Computed values

compound  functional  E<sub>c</sub>(β-Al<sub>0.75</sub>Ga<sub>1.25</sub>O<sub>3</sub>) - E<sub>c</sub>(β-Al<sub>1.25</sub>Ga<sub>0.75</sub>O<sub>3</sub>) [eV]  theoretical E<sub>g</sub>(β-Al<sub>1.25</sub>Ga<sub>0.75</sub>O<sub>3</sub>) [eV]  theoretical E<sub>g</sub>(β-Al<sub>0.75</sub>Ga<sub>1.25</sub>O<sub>3</sub>) [eV]
β-Al1.25Ga0.75O3/β-Al0.75Ga1.25O3 on β-Al1.25Ga0.75O3(001)  a dielectric-dependent hybrid + spin-orbit coupling  -0.506  6.701  6.058